| Formula | Symmetry | Method | Heat of formation [eV/atom] |
|---|---|---|---|
| CsLaTeS | R3m, No. 160 | r2SCAN+rVV10 | -2.0 |
| C12H10Cu3N36O2 | P-1, No. 2 | r2SCAN+rVV10 | 0.0 |